Relaxed structures from a DFT study of a Si dangling bond (backed by two Si and one O) near the interface of HfO2 on Si(001)

They can include metastable forms and reference structures, such as a clean host or a free molecule. Learned potentials proposed many of the starting structures, and made any amorphous part.

A reaction's end (H6Hf39NO90Si104, net moment 1 μB), relaxed in r2SCAN:
240
Lattice="10.8885 0 0 0 10.8885 0 -0.3885 -0.5417 31.6355" pbc="T T T"
O 1.309 9.333 0.151
O 1.189 4.139 0.255
Si 7.629 8.366 0.379
Si 0.15 10.474 0.404
Si 5.344 10.691 0.419
Si 2.401 3.063 0.535
Si 10.866 5.178 0.647
Si 7.43 3.165 0.728
Si 5.817 4.962 0.725
Si 2.375 8.206 0.682
Si 1.229 1.304 1.674
Si 9.312 9.467 1.687
Si 6.521 1.32 1.829
Si 9.296 4.012 1.912
Si 3.962 4.095 1.925
Si 6.685 6.783 1.893
Si 3.913 9.486 1.872
Si 1.13 6.733 1.968
Si 7.997 -0.034 3.104
Si 10.715 2.591 3.139
Si 2.54 0.003 3.172
Si 5.27 8.112 3.224
Si 10.613 8.139 3.196
Si 5.204 2.642 3.275
Si 2.574 5.429 3.273
Si 8.042 5.456 3.288
Si 9.342 1.29 4.533
Si 1.177 4.002 4.529
Si 1.143 9.51 4.515
Si 6.652 9.503 4.525
Si 3.862 1.302 4.625
Si 6.616 4.049 4.565
Si 3.9 6.792 4.621
Si 9.37 6.791 4.651
Si 5.277 -0.056 5.917
Si 10.684 -0.05 5.919
Si 7.991 2.674 5.898
Si 5.258 5.402 5.948
Si 10.744 5.386 5.926
Si 2.504 8.156 5.916
Si 7.973 8.155 5.942
Si 2.511 2.68 5.952
Si 1.146 1.316 7.288
Si 6.628 1.317 7.283
Si 3.888 4.042 7.31
Si 9.35 4.036 7.261
Si 1.19 6.761 7.303
Si 6.619 6.782 7.288
Si 3.894 9.487 7.271
Si 9.338 9.492 7.313
Si 2.532 -0.04 8.616
Si 10.69 2.687 8.641
Si 7.999 5.413 8.608
Si 5.238 8.121 8.64
Si 7.974 -0.037 8.669
Si 5.263 2.672 8.65
Si 2.542 5.408 8.681
Si 10.698 8.117 8.657
Si 3.87 1.308 9.997
Si 9.344 1.337 10.013
Si 1.155 4.035 10.022
Si 6.642 4.07 9.97
Si 9.339 6.743 10.015
Si 3.916 6.765 10.037
Si 1.197 9.485 9.991
Si 6.583 9.482 10.012
Si 10.736 -0.026 11.331
Si 8 2.74 11.336
Si 7.928 8.076 11.339
Si 5.207 -0.046 11.367
Si 2.514 2.66 11.365
Si 5.285 5.381 11.366
Si 10.711 5.407 11.395
Si 2.546 8.134 11.366
Si 6.558 1.421 12.612
Si 9.339 9.465 12.577
Si 3.892 4.019 12.694
Si 1.233 6.75 12.735
Si 1.18 1.307 12.776
Si 9.352 4.056 12.776
Si 6.606 6.722 12.782
Si 3.869 9.476 12.782
Si 7.958 0.017 13.761
Si 10.676 8.13 13.94
Si -0.119 2.731 14.132
Si 5.21 2.673 14.074
Si 2.628 5.391 14.082
Si 5.202 8.063 14.12
Si 2.519 -0.047 14.174
Si 7.983 5.379 14.166
Si 6.669 9.569 15.128
Si 9.258 1.286 15.215
Si 9.463 6.756 15.4
Si 1.1 9.405 15.415
Si 3.938 1.285 15.546
Si 1.306 4.076 15.525
Si 6.498 4.06 15.502
Si 3.897 6.711 15.619
Si 8.131 8.354 16.405
Si 10.338 -0.27 16.521
Si 7.571 2.245 16.486
Si 1.958 7.599 16.639
Si 5.531 -0.045 16.703
Si 0.317 5.845 16.709
Si 2.923 2.951 16.884
Si 5.111 5.232 17.089
O 6.631 1.105 17.231
O 9.19 9.508 17.187
O 7.038 7.682 17.367
O 4.029 4.024 17.57
H 8.475 4.036 17.764
O 10.598 0.474 17.988
N 8.246 3.067 17.992
H 2.175 8.051 18.034
O 5.03 9.902 17.986
O -0.099 5.354 18.209
O 2.414 2.285 18.3
H 9.071 2.653 18.446
O 5.699 5.832 18.509
H 7.465 3.05 18.697
Hf 5.974 8.005 19.02
Hf 9.263 10.242 19.261
O 7.705 9.057 19.438
Hf 1.022 1.414 19.459
O 1.689 10.318 19.529
O 3.893 7.901 19.59
O 10.548 2.846 19.741
Hf 3.686 10.008 19.699
O 6.057 3.23 19.794
O 8.61 6.188 19.843
O 8.127 0.936 19.859
O 4.481 1.051 20.006
Hf 10.144 4.894 20.023
Hf 4.07 3.185 20.181
O 10.134 8.758 20.267
O 2.548 4.526 20.464
Hf 6.855 5.029 20.489
O 8.545 3.823 20.737
O 5.455 9.63 20.673
O 10.496 0.39 20.773
Hf 6.35 0.638 20.847
O 6.547 7.159 20.751
O 2.112 1.948 21.073
O 4.849 5.085 21.09
Hf 3.331 6.606 21.127
Hf 8.423 7.879 21.161
Hf 9.217 2.015 21.414
O 0.437 5.3 21.548
Hf 0.866 9.601 21.472
O 1.53 7.668 21.581
O 2.953 10.08 21.627
O 7.58 9.976 21.9
O 7.286 1.916 22.161
O 4.124 2.873 22.222
Hf 1.726 3.798 22.27
O 9.171 6.353 22.394
O 4.41 7.626 22.358
O -0.177 2.832 22.537
O 6.925 4.96 22.527
O 5.263 0.406 22.695
Hf 3.237 0.869 22.733
O 10.16 8.752 22.809
Hf 5.678 9.052 22.817
O 3.047 5.418 22.937
Hf 0.188 6.782 23.008
Hf 5.04 4.543 23.248
O 7.451 7.993 23.23
O 1.075 -0.246 23.266
O 9.243 0.799 23.387
O 2.087 2.264 23.682
Hf 8.627 9.785 23.736
Hf 7.872 6.032 24.03
Hf 0.247 1.496 24.086
Hf 6.777 1.494 24.102
O 0.878 5.056 24.068
O 1.65 7.742 24.344
O 6.028 3.264 24.417
O 3.316 -0.255 24.491
O 5.764 6.015 24.528
O 6.707 10.357 24.487
O 9.951 6.677 24.834
O 4.976 8.593 24.774
Hf 2.63 6.001 24.96
O 3.697 4.259 25.105
O 8.568 4.444 25.216
Hf 1.675 9.59 25.277
O 0.278 2.877 25.537
O 5.124 1.353 25.588
O 8.919 9.64 25.701
O 0.747 0.418 25.795
O 8.009 1.528 25.757
Hf 10.541 4.819 25.774
O 7.677 7.086 25.837
Hf 4.792 10.29 25.915
Hf 5.699 7.26 26.128
Hf 4.395 3.006 26.434
O 3.678 6.848 26.492
O 1.432 5.679 26.558
Hf 9.442 7.786 26.583
O 0.376 8.718 26.738
Hf 7.815 3.298 26.844
O 3.066 9.508 26.796
O 5.959 4.201 26.904
O 6.238 9.201 27.062
Hf 8.027 -0.128 27.311
Hf 0.495 1.84 27.365
O 2.524 2.711 27.353
O 9.794 3.395 27.351
O 9.908 6.005 27.511
O 4.515 0.333 27.946
O 9.832 0.514 27.864
O 7.106 1.702 28.01
Hf 2.373 6.694 28.14
O 6.148 6.735 28.123
O 8.918 8.918 28.211
O 1.449 0.239 28.552
O 7.849 4.322 28.744
O 3.701 5.293 28.677
Hf -0.054 9.74 28.706
O 4.756 2.955 28.768
Hf 3.137 9.95 28.832
Hf 5.883 4.891 28.897
Hf 10.11 4.638 29.025
O 1.65 8.487 29.014
O 0.545 2.992 29.093
O 6.95 -0.441 29.195
Hf 2.519 3.636 29.17
O 1.223 5.387 29.185
O 4.362 8.413 29.207
Hf 6.354 8.485 29.197
Hf 5.661 1.172 29.292
O 7.486 7.347 30.484
O 10.212 10.257 30.519
O 4.415 -0.062 30.623
O 2.785 2.425 30.738
O 5.361 4.86 30.801
H 7.236 2.29 30.874
O 9.778 5.125 30.911
H 2.639 6.989 31.159
O 6.069 8.998 31.552

A reaction's end (H6Hf39NO90Si104, net moment 1 μB), relaxed in r2SCAN:
240
Lattice="10.8885 0 0 0 10.8885 0 -0.3885 -0.5417 31.6355" pbc="T T T"
O 1.334 9.354 0.155
O 1.199 4.153 0.265
Si 7.647 8.38 0.384
Si 0.161 10.479 0.398
Si 5.366 10.708 0.426
Si 2.408 3.073 0.536
Si 10.873 5.191 0.644
Si 7.446 3.18 0.725
Si 5.826 4.973 0.725
Si 2.396 8.219 0.678
Si 1.236 1.316 1.668
Si 9.33 9.478 1.691
Si 6.54 1.338 1.833
Si 9.306 4.026 1.913
Si 3.974 4.105 1.924
Si 6.698 6.795 1.89
Si 3.932 9.499 1.87
Si 1.142 6.75 1.959
Si 8.017 -0.016 3.101
Si 10.729 2.606 3.133
Si 2.554 0.018 3.162
Si 5.286 8.127 3.219
Si 10.632 8.154 3.193
Si 5.222 2.659 3.273
Si 2.588 5.446 3.263
Si 8.056 5.473 3.283
Si 9.359 1.307 4.529
Si 1.192 4.019 4.518
Si 1.16 9.528 4.507
Si 6.668 9.52 4.516
Si 3.876 1.319 4.614
Si 6.631 4.068 4.559
Si 3.914 6.809 4.611
Si 9.384 6.807 4.642
Si 5.293 -0.037 5.905
Si 10.703 -0.031 5.91
Si 2.527 2.7 5.938
Si 8.009 2.695 5.888
Si 5.273 5.421 5.937
Si 10.76 5.404 5.914
Si 2.521 8.176 5.905
Si 7.99 8.173 5.931
Si 1.165 1.338 7.276
Si 6.643 1.341 7.266
Si 3.903 4.062 7.295
Si 9.37 4.056 7.251
Si 1.203 6.783 7.287
Si 6.634 6.802 7.274
Si 3.911 9.509 7.259
Si 9.354 9.511 7.298
Si 2.552 -0.015 8.606
Si 7.992 -0.012 8.649
Si 5.278 2.694 8.637
Si 10.715 2.711 8.632
Si 8.014 5.433 8.593
Si 5.255 8.145 8.626
Si 10.714 8.138 8.643
Si 2.558 5.431 8.662
Si 3.889 1.334 9.99
Si 9.364 1.359 9.993
Si 1.184 4.06 10.013
Si 6.657 4.089 9.954
Si 3.928 6.789 10.017
Si 9.354 6.764 9.996
Si 1.212 9.51 9.974
Si 6.599 9.514 9.99
Si -0.13 0.005 11.321
Si 8.017 2.756 11.321
Si 5.298 5.408 11.347
Si 7.946 8.112 11.315
Si 5.226 -0.022 11.364
Si 2.549 2.693 11.372
Si 10.725 5.427 11.38
Si 2.561 8.161 11.355
Si 6.585 1.44 12.614
Si 9.355 9.497 12.56
Si 3.94 4.048 12.711
Si 1.237 6.782 12.716
Si 6.614 6.763 12.743
Si 1.2 1.345 12.769
Si 9.365 4.072 12.754
Si 3.881 9.502 12.775
Si 7.978 0.031 13.783
Si 10.688 8.169 13.949
Si -0.127 2.743 14.137
Si 5.279 2.715 14.112
Si 2.635 5.414 14.085
Si 7.994 5.422 14.11
Si 5.214 8.086 14.117
Si 2.548 -0.002 14.175
Si 6.674 9.585 15.139
Si 9.244 1.32 15.244
Si 9.46 6.775 15.384
Si 1.114 9.458 15.414
Si 1.299 4.094 15.513
Si 3.976 1.326 15.552
Si 3.892 6.746 15.615
Si 6.678 4.185 15.706
Si 8.114 8.349 16.427
Si 10.321 -0.257 16.55
Si 1.964 7.65 16.632
Si 5.548 -0.021 16.736
Si 7.68 2.296 16.694
H 7.661 4.934 16.679
Si 0.333 5.881 16.706
Si 2.899 2.957 16.889
Si 5.067 5.247 17.122
O 9.182 9.501 17.193
O 6.654 1.102 17.259
O 6.995 7.674 17.353
O 3.981 4.04 17.577
O 10.585 0.454 18.021
N 8.511 2.992 18.03
H 2.172 8.065 18.038
O 5.01 9.903 17.976
O 0.043 5.459 18.239
O 2.354 2.26 18.265
H 9.338 2.478 18.303
O 5.646 5.82 18.547
H 7.888 2.932 18.835
Hf 5.967 7.979 19.049
Hf 9.252 10.212 19.303
O 7.717 8.992 19.44
Hf 1.035 1.367 19.489
O 1.679 10.268 19.54
O 3.889 7.883 19.593
Hf 3.682 9.985 19.708
O 8.115 0.87 19.93
O 10.617 2.806 19.852
Hf 10.106 4.822 19.925
O 8.582 6.137 19.861
O 4.411 1.033 19.992
O 6.032 3.085 19.96
Hf 4.027 3.151 20.25
O 10.124 8.72 20.292
O 2.52 4.516 20.497
Hf 6.852 4.951 20.497
O 5.469 9.65 20.655
O 10.507 0.347 20.8
O 8.537 3.772 20.78
O 6.526 7.117 20.766
Hf 6.3 0.729 20.851
O 2.129 1.939 21.09
O 4.835 5.047 21.1
Hf 3.331 6.583 21.135
Hf 8.398 7.833 21.17
Hf 9.22 1.982 21.45
O 0.335 5.253 21.511
Hf 0.86 9.557 21.492
O 1.518 7.618 21.586
O 2.945 10.053 21.641
O 7.562 9.946 21.921
O 7.29 1.903 22.216
O 4.134 2.83 22.267
Hf 1.652 3.792 22.271
O 9.13 6.336 22.427
O 4.402 7.622 22.355
O 6.903 4.922 22.54
O -0.205 2.808 22.596
O 5.245 0.394 22.698
Hf 3.216 0.843 22.757
O 10.158 8.722 22.829
Hf 5.676 9.056 22.804
O 3.027 5.398 22.938
Hf 0.152 6.741 22.99
O 7.425 7.968 23.248
O 1.076 -0.278 23.288
Hf 5.018 4.515 23.26
O 9.256 0.755 23.397
O 2.065 2.248 23.684
Hf 8.614 9.756 23.73
Hf 7.844 6.008 24.038
Hf 0.241 1.462 24.112
Hf 6.756 1.478 24.128
O 0.854 5.032 24.052
O 1.629 7.72 24.343
O 3.305 -0.28 24.509
O 6 3.252 24.471
O 5.734 5.995 24.533
O 6.69 10.346 24.504
O 9.938 6.652 24.843
O 4.968 8.575 24.778
Hf 2.611 5.989 24.949
O 3.668 4.242 25.105
O 8.552 4.419 25.221
Hf 1.666 9.56 25.282
O 5.102 1.329 25.596
O 0.274 2.853 25.557
O 8.905 9.615 25.707
O 0.747 0.388 25.821
O 8.01 1.516 25.76
Hf 10.522 4.792 25.772
O 7.657 7.053 25.854
Hf 4.788 10.267 25.92
Hf 5.678 7.241 26.128
Hf 4.393 3 26.423
O 1.41 5.653 26.546
O 3.656 6.827 26.49
Hf 9.424 7.763 26.58
Hf 7.797 3.29 26.846
O 0.368 8.685 26.753
O 3.062 9.475 26.809
O 5.942 4.205 26.913
O 6.235 9.188 27.07
Hf 8.019 -0.14 27.305
Hf 0.489 1.821 27.378
O 2.519 2.695 27.357
O 9.775 3.373 27.36
O 9.895 5.982 27.513
O 9.824 0.492 27.87
O 4.501 0.32 27.951
O 7.088 1.694 27.999
Hf 2.332 6.67 28.121
O 6.128 6.731 28.133
O 8.903 8.895 28.217
O 1.439 0.218 28.569
O 3.678 5.293 28.682
Hf -0.063 9.718 28.701
O 4.745 2.953 28.777
O 7.832 4.315 28.752
Hf 3.131 9.928 28.83
Hf 5.865 4.889 28.898
Hf 10.089 4.619 29.024
O 1.65 8.461 29.02
O 0.534 2.975 29.102
O 6.953 -0.438 29.196
Hf 2.511 3.626 29.165
O 1.201 5.369 29.182
Hf 6.376 8.485 29.193
Hf 5.646 1.165 29.284
O 4.393 8.444 29.259
O 7.504 7.355 30.495
O 10.203 10.24 30.519
O 4.431 -0.033 30.649
O 2.786 2.426 30.742
O 5.351 4.872 30.808
H 7.262 2.302 30.878
O 9.772 5.125 30.914
H 2.658 6.997 31.159
O 6.098 9.019 31.576

A reaction's end (H6Hf39NO90Si104, net moment 1 μB), relaxed in r2SCAN:
240
Lattice="10.8885 0 0 0 10.8885 0 -0.3885 -0.5417 31.6355" pbc="T T T"
O 1.31 9.333 0.151
O 1.19 4.139 0.255
Si 7.631 8.366 0.38
Si 0.151 10.473 0.404
Si 5.345 10.692 0.419
Si 2.401 3.063 0.536
Si 10.866 5.177 0.647
Si 7.431 3.165 0.728
Si 5.817 4.962 0.725
Si 2.376 8.206 0.682
Si 1.229 1.304 1.675
Si 9.313 9.467 1.688
Si 6.521 1.32 1.83
Si 9.296 4.012 1.913
Si 3.962 4.095 1.925
Si 6.686 6.783 1.893
Si 3.914 9.486 1.872
Si 1.13 6.733 1.968
Si 7.998 -0.034 3.105
Si 10.716 2.591 3.139
Si 2.541 0.003 3.172
Si 5.27 8.112 3.224
Si 10.614 8.139 3.197
Si 5.205 2.642 3.276
Si 2.575 5.429 3.273
Si 8.043 5.456 3.288
Si 9.342 1.29 4.534
Si 1.178 4.002 4.53
Si 1.144 9.51 4.515
Si 6.652 9.503 4.525
Si 3.863 1.302 4.626
Si 6.616 4.049 4.566
Si 3.9 6.792 4.621
Si 9.37 6.79 4.652
Si 5.277 -0.056 5.917
Si 10.685 -0.05 5.919
Si 7.991 2.674 5.898
Si 5.258 5.402 5.948
Si 10.745 5.386 5.927
Si 2.505 8.156 5.916
Si 7.974 8.154 5.943
Si 2.511 2.68 5.952
Si 1.147 1.316 7.289
Si 6.628 1.317 7.283
Si 3.888 4.042 7.31
Si 9.351 4.036 7.262
Si 1.19 6.761 7.304
Si 6.619 6.782 7.289
Si 3.895 9.487 7.272
Si 9.338 9.492 7.313
Si 2.533 -0.04 8.617
Si 10.69 2.686 8.641
Si 8 5.413 8.608
Si 5.238 8.121 8.64
Si 7.974 -0.037 8.669
Si 5.263 2.672 8.651
Si 2.542 5.407 8.681
Si 10.698 8.116 8.658
Si 3.87 1.308 9.997
Si 9.345 1.336 10.014
Si 1.155 4.035 10.023
Si 6.642 4.07 9.97
Si 9.34 6.743 10.016
Si 3.916 6.765 10.037
Si 1.197 9.485 9.991
Si 6.583 9.482 10.013
Si 10.736 -0.026 11.332
Si 8 2.74 11.336
Si 7.928 8.076 11.339
Si 5.208 -0.046 11.367
Si 2.514 2.66 11.365
Si 5.285 5.381 11.366
Si 10.711 5.407 11.396
Si 2.546 8.133 11.367
Si 6.558 1.421 12.612
Si 9.339 9.465 12.578
Si 3.892 4.019 12.694
Si 1.233 6.75 12.735
Si 1.181 1.307 12.776
Si 9.352 4.056 12.777
Si 6.606 6.721 12.782
Si 3.869 9.476 12.782
Si 7.958 0.017 13.761
Si 10.676 8.13 13.94
Si -0.119 2.731 14.132
Si 5.21 2.672 14.074
Si 2.628 5.391 14.082
Si 5.202 8.062 14.119
Si 2.519 -0.047 14.174
Si 7.983 5.379 14.167
Si 6.669 9.569 15.128
Si 9.259 1.286 15.215
Si 9.463 6.756 15.4
Si 1.1 9.405 15.415
Si 3.939 1.286 15.547
Si 1.306 4.075 15.525
Si 6.498 4.059 15.502
Si 3.897 6.71 15.619
Si 8.131 8.355 16.405
Si 10.339 -0.27 16.521
Si 7.572 2.245 16.486
Si 1.958 7.599 16.639
Si 5.531 -0.045 16.703
Si 0.317 5.845 16.709
Si 2.923 2.952 16.884
Si 5.111 5.232 17.09
O 6.632 1.104 17.231
O 9.191 9.509 17.186
O 7.039 7.683 17.367
O 4.028 4.025 17.57
H 8.474 4.037 17.762
O 10.599 0.474 17.988
N 8.245 3.069 17.991
H 2.175 8.05 18.034
O 5.03 9.902 17.986
O -0.098 5.355 18.21
O 2.415 2.285 18.301
H 9.069 2.655 18.446
O 5.699 5.832 18.509
H 7.463 3.053 18.695
Hf 5.974 8.006 19.021
Hf 9.263 10.242 19.261
O 7.705 9.058 19.439
Hf 1.022 1.415 19.459
O 1.689 10.318 19.529
O 3.893 7.901 19.59
O 10.548 2.847 19.74
Hf 3.686 10.008 19.698
O 6.057 3.233 19.791
O 8.61 6.188 19.842
O 8.128 0.936 19.859
O 4.482 1.051 20.006
Hf 10.144 4.895 20.023
Hf 4.071 3.185 20.181
O 10.134 8.759 20.266
O 2.548 4.526 20.463
Hf 6.855 5.03 20.488
O 8.544 3.824 20.737
O 5.455 9.629 20.673
O 10.496 0.39 20.773
Hf 6.351 0.635 20.847
O 6.547 7.16 20.751
O 2.113 1.948 21.073
O 4.849 5.085 21.09
Hf 3.331 6.606 21.127
Hf 8.423 7.88 21.161
Hf 9.217 2.016 21.413
O 0.437 5.3 21.548
Hf 0.865 9.601 21.471
O 1.53 7.668 21.581
O 2.952 10.08 21.627
O 7.58 9.975 21.899
O 7.285 1.915 22.16
O 4.126 2.872 22.222
Hf 1.726 3.798 22.269
O 9.171 6.352 22.394
O 4.409 7.625 22.358
O -0.177 2.832 22.537
O 6.925 4.961 22.527
O 5.263 0.405 22.694
Hf 3.238 0.869 22.732
O 10.159 8.752 22.808
Hf 5.678 9.051 22.817
O 3.048 5.416 22.937
Hf 0.188 6.781 23.007
Hf 5.041 4.542 23.248
O 7.451 7.993 23.23
O 1.074 -0.247 23.266
O 9.242 0.799 23.386
O 2.087 2.264 23.681
Hf 8.627 9.785 23.736
Hf 7.872 6.032 24.029
Hf 0.247 1.495 24.086
Hf 6.777 1.493 24.1
O 0.878 5.055 24.067
O 1.65 7.741 24.344
O 6.033 3.265 24.416
O 3.316 -0.256 24.491
O 5.763 6.015 24.528
O 6.707 10.357 24.488
O 9.95 6.677 24.833
O 4.975 8.593 24.774
Hf 2.631 6 24.959
O 3.698 4.257 25.105
O 8.568 4.444 25.215
Hf 1.675 9.589 25.277
O 0.278 2.876 25.537
O 5.122 1.354 25.585
O 8.92 9.64 25.7
O 0.746 0.417 25.795
O 8.009 1.528 25.756
Hf 10.541 4.817 25.773
O 7.676 7.086 25.837
Hf 4.792 10.291 25.914
Hf 5.698 7.26 26.128
Hf 4.393 3.005 26.436
O 3.677 6.847 26.492
O 1.431 5.678 26.557
Hf 9.442 7.785 26.582
O 0.376 8.716 26.738
Hf 7.813 3.298 26.842
O 3.066 9.508 26.795
O 5.957 4.201 26.904
O 6.239 9.201 27.061
Hf 8.026 -0.127 27.31
O 9.793 3.394 27.35
Hf 0.494 1.839 27.365
O 2.522 2.71 27.354
O 9.908 6.004 27.51
O 4.514 0.335 27.945
O 9.832 0.513 27.864
O 7.105 1.702 28.008
Hf 2.37 6.692 28.139
O 6.147 6.735 28.123
O 8.917 8.917 28.211
O 1.448 0.238 28.552
O 7.848 4.323 28.742
O 3.699 5.293 28.678
Hf -0.054 9.74 28.706
O 4.755 2.955 28.768
Hf 3.137 9.95 28.831
Hf 5.881 4.891 28.897
Hf 10.106 4.637 29.024
O 1.651 8.486 29.013
O 0.542 2.991 29.093
O 6.951 -0.44 29.194
Hf 2.516 3.636 29.171
O 1.221 5.386 29.185
O 4.365 8.417 29.209
Hf 6.357 8.486 29.197
Hf 5.66 1.172 29.291
O 7.487 7.347 30.484
O 10.212 10.255 30.519
O 4.417 -0.06 30.624
O 2.784 2.424 30.738
O 5.362 4.859 30.801
H 7.236 2.29 30.874
O 9.777 5.123 30.911
H 2.639 6.988 31.16
O 6.071 8.999 31.553

A reaction's end (H6Hf39NO90Si104, net moment 1 μB), relaxed in r2SCAN:
240
Lattice="10.8885 0 0 0 10.8885 0 -0.3885 -0.5417 31.6355" pbc="T T T"
O 1.307 9.334 0.16
O 1.175 4.136 0.275
Si 7.626 8.372 0.384
Si 0.145 10.473 0.397
Si 5.344 10.697 0.421
Si 2.394 3.067 0.54
Si 10.857 5.183 0.649
Si 7.427 3.171 0.731
Si 5.814 4.967 0.721
Si 2.374 8.208 0.685
Si 1.22 1.307 1.671
Si 9.308 9.473 1.689
Si 6.515 1.328 1.833
Si 9.286 4.02 1.916
Si 3.956 4.104 1.925
Si 6.678 6.788 1.894
Si 3.909 9.493 1.873
Si 1.123 6.739 1.97
Si 7.991 -0.027 3.103
Si 10.707 2.596 3.135
Si 2.531 0.009 3.168
Si 5.261 8.118 3.222
Si 10.606 8.146 3.195
Si 5.196 2.65 3.274
Si 2.566 5.435 3.272
Si 8.032 5.463 3.288
Si 9.331 1.299 4.53
Si 1.165 4.008 4.525
Si 1.133 9.518 4.511
Si 6.642 9.511 4.521
Si 3.851 1.31 4.62
Si 6.604 4.057 4.563
Si 3.889 6.802 4.618
Si 9.359 6.799 4.648
Si 5.265 -0.047 5.912
Si 10.673 -0.042 5.912
Si 2.499 2.687 5.946
Si 7.978 2.683 5.893
Si 5.245 5.409 5.943
Si 10.73 5.393 5.922
Si 2.492 8.165 5.912
Si 7.961 8.163 5.938
Si 1.133 1.325 7.281
Si 6.614 1.33 7.277
Si 9.332 4.048 7.258
Si 3.873 4.052 7.302
Si 1.175 6.771 7.296
Si 6.603 6.791 7.282
Si 3.88 9.498 7.266
Si 9.325 9.502 7.305
Si 2.518 -0.03 8.614
Si 5.245 2.684 8.646
Si 10.675 2.697 8.631
Si 7.976 5.423 8.608
Si 5.221 8.13 8.634
Si 10.682 8.126 8.649
Si 7.96 -0.026 8.661
Si 2.529 5.419 8.674
Si 3.854 1.322 9.993
Si 9.33 1.349 10.004
Si 1.138 4.048 10.009
Si 6.612 4.084 9.973
Si 3.899 6.775 10.036
Si 9.319 6.758 10.007
Si 1.18 9.491 9.984
Si 6.566 9.493 10.001
Si 10.722 -0.016 11.326
Si 7.979 2.75 11.329
Si 7.909 8.095 11.338
Si 5.19 -0.041 11.364
Si 2.494 2.678 11.361
Si 5.257 5.399 11.388
Si 10.688 5.414 11.385
Si 2.529 8.142 11.374
Si 6.543 1.423 12.605
Si 9.312 9.493 12.576
Si 3.845 4.035 12.72
Si 1.193 6.761 12.737
Si 1.164 1.324 12.763
Si 9.331 4.066 12.762
Si 6.592 6.748 12.792
Si 3.851 9.485 12.788
Si 7.947 0.043 13.797
Si 10.651 8.157 13.957
Si -0.172 2.714 14.113
Si 5.203 2.695 14.078
Si 2.578 5.412 14.13
Si 5.185 8.086 14.147
Si 2.515 -0.016 14.179
Si 7.978 5.395 14.172
Si 6.657 9.598 15.155
Si 9.191 1.333 15.277
Si 9.449 6.773 15.423
Si 1.081 9.45 15.414
Si 6.509 4.064 15.49
Si 3.955 1.3 15.552
Si 3.878 6.726 15.651
Si 1.101 3.927 15.772
Si 8.102 8.363 16.432
Si 10.295 -0.25 16.555
Si 7.6 2.388 16.69
Si 1.971 7.68 16.665
Si 5.561 0.017 16.753
Si 0.33 5.946 16.781
Si 2.95 2.936 16.932
H 0.226 3.231 16.852
Si 5.141 5.217 17.092
O 9.164 9.508 17.201
O 6.623 1.185 17.302
O 6.973 7.668 17.33
O 4.067 4.009 17.572
H 8.799 4.107 17.563
O 10.588 0.44 18.025
N 8.277 3.336 17.975
O 5.02 9.935 17.978
H 2.172 8.128 18.061
O 0.002 5.528 18.309
O 2.469 2.29 18.364
O 5.748 5.758 18.512
H 8.906 2.823 18.587
Hf 5.985 7.988 19.048
Hf 9.247 10.225 19.323
O 7.732 8.981 19.417
Hf 1.017 1.395 19.472
O 1.69 10.296 19.544
O 3.919 7.878 19.571
Hf 3.694 9.992 19.715
O 10.585 2.841 19.781
O 8.126 0.917 19.889
O 8.602 6.124 19.854
O 4.356 1.036 19.998
Hf 10.153 4.864 20.045
O 6.002 2.965 20.095
Hf 3.965 3.142 20.21
O 10.129 8.735 20.319
Hf 6.873 4.901 20.41
O 2.505 4.535 20.498
O 5.506 9.693 20.634
O 6.543 7.09 20.726
O 10.516 0.371 20.793
Hf 6.286 0.862 20.802
O 8.576 3.792 20.822
O 4.848 5.04 21.027
O 2.092 1.946 21.093
Hf 3.362 6.596 21.132
Hf 8.396 7.824 21.165
Hf 9.243 1.99 21.448
Hf 0.881 9.573 21.49
O 0.41 5.272 21.591
O 1.549 7.641 21.582
O 2.97 10.047 21.644
O 7.637 9.918 21.893
O 7.338 1.907 22.22
O 4.038 2.889 22.256
Hf 1.725 3.794 22.322
O 4.457 7.645 22.322
O 9.184 6.349 22.415
O 6.918 4.958 22.485
O -0.165 2.813 22.582
O 5.262 0.457 22.664
Hf 3.22 0.854 22.747
Hf 5.714 9.102 22.766
O 3.077 5.439 22.942
O 10.223 8.742 22.875
Hf 0.204 6.769 23.021
Hf 5.052 4.533 23.211
O 7.442 7.957 23.226
O 1.112 -0.248 23.275
O 9.277 0.759 23.407
O 2.087 2.241 23.722
Hf 8.646 9.753 23.718
Hf 7.869 6.001 24.011
Hf 0.253 1.473 24.116
Hf 6.788 1.479 24.121
O 0.908 5.038 24.087
O 6 3.245 24.405
O 1.674 7.728 24.355
O 3.334 -0.271 24.499
O 5.762 5.983 24.52
O 6.699 10.342 24.45
O 9.969 6.652 24.847
O 4.992 8.576 24.76
Hf 2.655 5.992 24.968
O 3.688 4.239 25.104
O 8.576 4.419 25.221
Hf 1.687 9.574 25.276
O 5.146 1.328 25.605
O 0.283 2.861 25.562
O 8.894 9.62 25.709
O 0.765 0.398 25.819
O 8.019 1.513 25.772
Hf 10.55 4.806 25.782
O 7.686 7.052 25.829
Hf 4.807 10.262 25.906
Hf 5.71 7.245 26.102
Hf 4.405 2.992 26.413
O 3.697 6.833 26.505
O 1.443 5.671 26.567
Hf 9.44 7.773 26.575
O 0.377 8.707 26.74
O 3.077 9.484 26.799
Hf 7.829 3.286 26.857
O 5.966 4.179 26.905
O 6.255 9.187 27.06
Hf 8.038 -0.143 27.319
Hf 0.507 1.827 27.379
O 2.538 2.692 27.358
O 9.802 3.384 27.371
O 9.918 5.994 27.519
O 4.523 0.315 27.947
O 9.845 0.497 27.871
O 7.122 1.692 28.025
Hf 2.376 6.679 28.137
O 6.155 6.722 28.114
O 8.925 8.897 28.219
O 1.458 0.222 28.57
O 3.708 5.285 28.683
Hf -0.046 9.719 28.699
O 4.762 2.945 28.783
O 7.852 4.317 28.753
Hf 3.145 9.934 28.824
Hf 5.886 4.882 28.89
Hf 10.123 4.632 29.029
O 1.659 8.468 29.018
O 0.56 2.982 29.104
O 6.956 -0.456 29.201
Hf 2.537 3.624 29.166
O 1.234 5.375 29.198
O 4.382 8.413 29.231
Hf 6.368 8.47 29.179
Hf 5.664 1.159 29.284
O 7.486 7.347 30.495
O 10.206 10.246 30.516
O 4.419 -0.054 30.635
O 2.787 2.429 30.753
O 5.364 4.866 30.802
H 7.25 2.293 30.885
O 9.774 5.129 30.916
H 2.641 6.985 31.169
O 6.073 9.005 31.579
